First-principles data

crystal  system  observed  theory  electron affinity χ [eV]
baddeleyite-type HfO2  (001) surface, slab thickness = 10.5 Å  HfO2 (phase not stated): electron affinity 2.5 eV  r2SCAN+D3(BJ)  2.8